DFT results

Zn4SnGeSi2N8 (P1, triclinic) | PBEsol | E_f: -0.50 eV atom⁻¹
Zn2SSe (P3m1, trigonal) | PBE | E_f: -0.74 eV atom⁻¹